In experiments on unstrained NbC (NaCl type, Fm-3m), the band gap is 0 eV (a metal, no gap).
Task: estimate the HISS result for rock-salt NbC (+2.25% [110]/[001] shear strain).
Answer: calculated band-gap energy 0.00 eV